r2SCAN run on (112̄0)-oriented ordered Ge₀.₁₂₅Si₀.₈₇₅C surface (P3m1) finished: surface energy γ = 2.75 J m⁻²
r²SCAN+rVV10 run on (100)-oriented Zn₃AsI₃ surface (Pmm2) finished: surface energy γ = 0.35 J m⁻²
r2SCAN run on (001)-oriented SrNi₂Ge surface (Pmmn), spin polarisation off finished: surface energy γ = 0.72 J m⁻²
r2SCAN run on (101̄7)-oriented ilmenite ferrous titanate surface (R3̄) finished: surface energy γ = 0.84 J m⁻²